Calculated properties

Task: estimate the DFT-PBE result for SnSiC2 (space group P3m1).
Answer: volume 13 Å³/atom

Q: What does DFT (LDA) give for WSrBa2O6 (space group R-3)?
A: The calculated widest gap near the Fermi level is 2.952 eV and the calculated gap between filled and empty levels is 2.952 eV.

Q: What does PBE+D3(BJ) give for a sheet of In6Te3Se2S (space group Cm) (1-layer) (remark: doubtful)?
A: The ionization energy is 5.2 eV.

Q: What does DFT (LDA) give for the (001) surface of NiCo5 (space group P2/m) (d_slab = 12.0 Å)?
A: The density of states within about 0.2 eV of the Fermi level is 1.169 states/eV per atom, the spin polarisation near the Fermi level is -71.58 % and the largest spin moment on one atom is 1.698 μB.

Task: estimate the DFT-PBEsol result for Bi2O2Se (space group Fmmm).
Answer: lattice constant a 5.475 Å, lattice constant b 5.481 Å, lattice constant c 12.15 Å, density 9.633 g/cm³, mean distance to the nearest neighbour 2.503 Å and mean distance from Bi to its 4 nearest neighbours 2.314 Å

Task: estimate the MACE-MPA-0 (machine-learned potential) result for C on the N site in AlTi2N (space group P6_3/mmc) (on 1 of 8 sublattice sites).
Answer: substitution energy 1.8 eV

Q: What does DFT-PBE give for the (110) surface of HgRu2Si (space group P4/mmm) (d_slab = 4.1 Å)?
A: The density of states within about 0.2 eV of the Fermi level is 1.652 states/eV per atom.

Q: What does DFT (LDA) give for FeSi-type RuGe?
A: The lattice constant a is 4.795 Å, the density is 10.46 g/cm³, the mean distance to the nearest neighbour is 2.430 Å and the shortest distance between two atoms is 2.430 Å.
As measured, it has a = 4.85 Å (cubic).